First-principles data

the aqueous cleavage of the Si-O bond of Si(OH)F2-OSiH3 (a cluster model of SiO2) by HF with HCl, 3 further explicit waters, etchant at 1 mol/L, its parts already together, associative path; DLPNO-CCSD(T)/CBS//B3LYP-D4 plus ωB97M-V/SMD solvation (remark: this method missed its lab check); Gibbs energy barrier at 25 °C (largest rise from the reactants or any minimum reached first) 50.3 kJ/mol; log10 of the Eyring rate per bond in s⁻¹ (25 °C, 1 mol/L of preassociated etchant) 4.0
hydrolytic Si–N scission mediated by aqueous NH3 in a Si(OH)3-NH2 cluster representing silicon nitride, 3 further explicit waters, etchant at 1 mol/L, associative path; DLPNO-CCSD(T)/CBS//B3LYP-D4 plus ωB97M-V/SMD solvation (remark: this method missed its lab check; ωB97M-V's Si-N barriers are far below those from measured etch rates); Gibbs energy barrier at 25 °C (largest rise from the reactants or any minimum reached first) 49.8 kJ/mol; log10 of the Eyring rate per bond in s⁻¹ (25 °C, 1 mol/L of etchant) 4.1
Si–Ge scission by HF2⁻(aq) in SiGe underneath its native oxide (cluster model: Si(OSiH3)(GeH3)2-GeH3), 3 further explicit waters, etchant at 1 mol/L, associative path; LC-ωPBE-D3(BJ)/SMD//B3LYP-D4 (remark: this method missed its lab check; rough, as its top isn't a saddle; ωB97M-V's barriers for Ge and SiGe are far above those from measured etch rates); Gibbs energy barrier at 25 °C (largest rise from the reactants or any minimum reached first) 85.6 kJ/mol; log10 of the Eyring rate per bond in s⁻¹ (25 °C, 1 mol/L of etchant) -2.2
cleavage of the Si–O bond by aqueous OH⁻ in the Si(OH)2F-OSi(OH)3 cluster model of SiO2, 1 further explicit water, etchant at 1 mol/L, an alternative to the lowest path found, associative path; DLPNO-CCSD(T)/CBS//B3LYP-D4 plus ωB97M-V/SMD solvation (remark: this method missed its lab check; with so few waters the separated reactants lie too high, so the etchant seems too reactive); Gibbs energy barrier at 25 °C (largest rise from the reactants or any minimum reached first) 55.8 kJ/mol
aqueous reaction of H3PO4 with Si(NH2)F2–N(SiH3)2 (a molecular model of silicon nitride) to cleave the Si–N linkage, 3 further explicit waters, etchant at 1 mol/L, an alternative to the lowest path found, associative path; PBE0-D3(BJ)/SMD//B3LYP-D4 (remark: this method missed its lab check; ωB97M-V's Si-N barriers are far below those from measured etch rates); Gibbs energy barrier at 25 °C (largest rise from the reactants or any minimum reached first) 52.5 kJ/mol
the aqueous cleavage of the Ti-O bond of TiF3-OTi(OH)3 (a cluster model of TiO2) by F⁻, 3 further explicit waters, etchant at 1 mol/L, a path on which the metal first binds the new group; ωB97M-V/C-PCM//B3LYP-D4 (remark: this method missed its lab check; the metal has fewer neighbors than in many solids, so may react far more easily than its film; the metal may hold too few waters; ωB97M-V's barriers on metals are below measured ones; forms with a further bridge, which can be much lower, were left out); Gibbs energy barrier at 25 °C (largest rise from the reactants or any minimum reached first) 56.7 kJ/mol; log10 of the Eyring rate per bond in s⁻¹ (25 °C, 1 mol/L of etchant) 2.9
aqueous cleavage of the Ge-O bond of Ge(GeH3)3-OH (a cluster model of germanium) by F⁻, 3 further explicit waters, etchant at 1 mol/L, associative path; PBE0-D3(BJ)/SMD//B3LYP-D4 (remark: this method missed its lab check); Gibbs energy barrier at 25 °C (largest rise from the reactants or any minimum reached first) 75.8 kJ/mol; log10 of the Eyring rate per bond in s⁻¹ (25 °C, 1 mol/L of etchant) -0.5
aqueous-phase reaction of HF2⁻ and NH4⁺ with the silicon cluster model SiH2(SiH3)-SiH3 that breaks the Si–Si bond, 3 further explicit waters, etchant at 1 mol/L, its parts already together, associative path; ωB97M-V/C-PCM//B3LYP-D4 (remark: this method missed its lab check); Gibbs energy barrier at 25 °C (largest rise from the reactants or any minimum reached first) 105.1 kJ/mol; log10 of the Eyring rate per bond in s⁻¹ (25 °C, 1 mol/L of preassociated etchant) -5.6
rupture of the Si–H bond in SiF3-H on reaction with F⁻ in aqueous medium, 3 further explicit waters, etchant at 1 mol/L, an alternative to the lowest path found, associative path; ωB97M-V/SMD//B3LYP-D4 (remark: this method missed its lab check; rough, as a constrained structure stands in for a saddle); Gibbs energy barrier at 25 °C (largest rise from the reactants or any minimum reached first) 79.1 kJ/mol
acid hydrolysis of the Si–Si bond in the silicon cluster model SiH(SiH3)(OH)-SiH3 by H3O⁺ in aqueous solution, 3 further explicit waters, etchant at 1 mol/L, an alternative to the lowest path found, direct path with no adduct; PBE0-D3(BJ)/SMD//B3LYP-D4 (remark: this method missed its lab check; probably too high, as the hydronium must stay beside the bond); Gibbs energy barrier at 25 °C (largest rise from the reactants or any minimum reached first) 154.0 kJ/mol
aqueous reaction of H3PO4 with Si(OH)3–NH2 (a molecular model of silicon nitride) to cleave the Si–N linkage, 4 further explicit waters, etchant at 1 mol/L, associative path; ωB97M-V/C-PCM//B3LYP-D4 (remark: this method missed its lab check; ωB97M-V's Si-N barriers are far below those from measured etch rates); Gibbs energy barrier at 25 °C (largest rise from the reactants or any minimum reached first) 12.5 kJ/mol; log10 of the Eyring rate per bond in s⁻¹ (25 °C, 1 mol/L of etchant) 10.6
Ge-H scission by H2O (aq., GeH(SiH3)2-H cluster for SiGe), 3 further explicit waters, in pure water, direct path with no adduct; ωB97M-V/SMD//B3LYP-D4 (remark: this method missed its lab check; ωB97M-V's barriers for Ge and SiGe are far above those from measured etch rates); Gibbs energy barrier at 25 °C (largest rise from the reactants or any minimum reached first) 188.1 kJ/mol; log10 of the Eyring rate per bond in s⁻¹ (25 °C, in pure water) -20.2
the aqueous cleavage of the Si-Ge bond of SiH2(GeH3)-GeH3 (a cluster model of SiGe) by NH2O⁻, 3 further explicit waters, etchant at 1 mol/L, associative path; r2SCAN-D4/SMD//B3LYP-D4 (remark: this method missed its lab check; ωB97M-V's barriers for Ge and SiGe are far above those from measured etch rates); Gibbs energy barrier at 25 °C (largest rise from the reactants or any minimum reached first) 57.2 kJ/mol; log10 of the Eyring rate per bond in s⁻¹ (25 °C, 1 mol/L of etchant) 2.8
the aqueous cleavage of the Ge-Ge bond of Ge(GeH3)(OH)2-GeH3 (a cluster model of germanium) by OH⁻ with N(CH3)4⁺, 3 further explicit waters, etchant at 1 mol/L, its parts already together, associative path; LC-ωPBE-D3(BJ)/SMD//B3LYP-D4 (remark: this method missed its lab check; ωB97M-V's barriers for Ge and SiGe are far above those from measured etch rates); Gibbs energy barrier at 25 °C (largest rise from the reactants or any minimum reached first) 71.6 kJ/mol; log10 of the Eyring rate per bond in s⁻¹ (25 °C, 1 mol/L of preassociated etchant) 0.3
Ge–Ge bond scission by NH2O⁻ in water for the germanium model cluster Ge(GeH3)(OH)2–GeH3, 3 further explicit waters, etchant at 1 mol/L, associative path; ωB97M-V/C-PCM//B3LYP-D4 (remark: this method missed its lab check; ωB97M-V's barriers for Ge and SiGe are far above those from measured etch rates); Gibbs energy barrier at 25 °C (largest rise from the reactants or any minimum reached first) 67.4 kJ/mol; log10 of the Eyring rate per bond in s⁻¹ (25 °C, 1 mol/L of etchant) 1.0
hydrolytic Si–N scission mediated by aqueous H3PO4 in a Si(NH2)2(OH)-N(SiH3)2 cluster representing silicon nitride, 3 further explicit waters, etchant at 1 mol/L, an alternative to the lowest path found, associative path; ωB97M-V/C-PCM//B3LYP-D4 (remark: this method missed its lab check; ωB97M-V's Si-N barriers are far below those from measured etch rates); Gibbs energy barrier at 25 °C (largest rise from the reactants or any minimum reached first) 90.5 kJ/mol
wet-chemical oxidation of the Si-H bond in a SiH(GeH3)2-H cluster representing SiGe by aqueous HO2⁻, 3 further explicit waters, etchant at 1 mol/L, multistep oxidation; ωB97M-V/SMD//B3LYP-D4 (remark: this method missed its lab check); Gibbs energy barrier at 25 °C (largest rise from the reactants or any minimum reached first) 88.2 kJ/mol; log10 of the Eyring rate per bond in s⁻¹ (25 °C, 1 mol/L of etchant) -2.7; log10 of the second-order Eyring rate constant per bond in L mol⁻¹ s⁻¹ (25 °C, dilute limit) -2.7
HF-induced Ga–O cleavage of Ga(OH)2(H2O)–OSn(OH)3 in the aqueous phase (cluster representing an oxide of In, Ga, Zn or Sn, such as IGZO or ITO), 3 further explicit waters, etchant at 1 mol/L, a path on which the metal first binds the new group; PBE0-D3(BJ)/SMD//B3LYP-D4 (remark: this method missed its lab check; the metal has fewer neighbors than in many solids, so may react far more easily than its film; the metal may hold too few waters; ωB97M-V's barriers on metals are below measured ones; forms with a further bridge, which can be much lower, were left out); Gibbs energy barrier at 25 °C (largest rise from the reactants or any minimum reached first) 43.1 kJ/mol; log10 of the Eyring rate per bond in s⁻¹ (25 °C, 1 mol/L of etchant) 5.2
Ge–H bond-breaking reaction of GeH3-H with HF in water, 3 further explicit waters, etchant at 1 mol/L, an alternative to the lowest path found, associative path; r2SCAN-D4/SMD//B3LYP-D4 (remark: this method missed its lab check; ωB97M-V's barriers for Ge and SiGe are far above those from measured etch rates); Gibbs energy barrier at 25 °C (largest rise from the reactants or any minimum reached first) 146.4 kJ/mol
aqueous oxidation of the Si-Si bond of SiH2(SiH3)-SiH3 (a cluster model of silicon) by H2O2 with H3O⁺, 3 further explicit waters, etchant at 1 mol/L, its parts already together, one-step oxidation; ωB97M-V/SMD//B3LYP-D4 (remark: this method missed its lab check; probably too high, as this functional overestimates saddles with a long O-O bond); Gibbs energy barrier at 25 °C (largest rise from the reactants or any minimum reached first) 140.3 kJ/mol; log10 of the Eyring rate per bond in s⁻¹ (25 °C, 1 mol/L of preassociated etchant) -11.8
Si–N bond-breaking reaction between HF2⁻ and a cluster mimicking silicon nitride (Si(NH2)2F-NHSiH3) under aqueous conditions, 1 further explicit water, etchant at 1 mol/L, associative path; ωB97M-V/C-PCM//B3LYP-D4 (remark: this method missed its lab check; probably overstates the barrier, as another protonated group would leave first; with so few waters the separated reactants lie too high, so the etchant seems too reactive; ωB97M-V's Si-N barriers are far below those from measured etch rates); Gibbs energy barrier at 25 °C (largest rise from the reactants or any minimum reached first) 47.4 kJ/mol; log10 of the Eyring rate per bond in s⁻¹ (25 °C, 1 mol/L of etchant) 4.5
the aqueous cleavage of the Si-O bond of Si(OH)-O at a corner of the cube Si8O12, whose other corners bear H (a cluster model of SiO2) by HF2⁻, 3 further explicit waters, etchant at 1 mol/L, associative path; LC-ωPBE-D3(BJ)/SMD//B3LYP-D4 (remark: this method missed its lab check); Gibbs energy barrier at 25 °C (largest rise from the reactants or any minimum reached first) 59.8 kJ/mol; log10 of the Eyring rate per bond in s⁻¹ (25 °C, 1 mol/L of etchant) 2.3
aqueous cleavage of the Zn-O bond of Zn(OH)(H2O)2-OIn(OH)2(H2O) (a cluster model of an oxide of In, Ga, Zn or Sn, such as IGZO or ITO) by oxalic acid, 3 further explicit waters, etchant at 1 mol/L, a path on which the metal first binds the new group; r2SCAN-D4/SMD//B3LYP-D4 (remark: this method missed its lab check; rough, as its top isn't a saddle; the metal has fewer neighbors than in many solids, so may react far more easily than its film; the metal may hold too few waters; ωB97M-V's barriers on metals are below measured ones; forms with a further bridge, which can be much lower, were left out); Gibbs energy barrier at 25 °C (largest rise from the reactants or any minimum reached first) 40.2 kJ/mol; log10 of the Eyring rate per bond in s⁻¹ (25 °C, 1 mol/L of etchant) 5.8
the aqueous oxidation of the Al-Sb bond of Al(OH)2(H2O)-SbH2 (a cluster model of AlSb) by H2O2, 3 further explicit waters, etchant at 1 mol/L, an alternative to the lowest path found, multistep oxidation; ωB97M-V/SMD//B3LYP-D4 (remark: this method missed its lab check; the metal has fewer neighbors than in many solids, so may react far more easily than its film; the metal may hold too few waters; ωB97M-V's barriers on metals are below measured ones); Gibbs energy barrier at 25 °C (largest rise from the reactants or any minimum reached first) 64.3 kJ/mol